DFT results

Formula  Space group  System  Theory  Result
Cs2In2As2O  #12  -  vdW-DF3-opt2  hole mass (harmonic mean over directions) 0.669 m_e
CaTi2O4  #63  Re substitutional on Ti, 1 in 12  HSE06  substitution energy 5.5 eV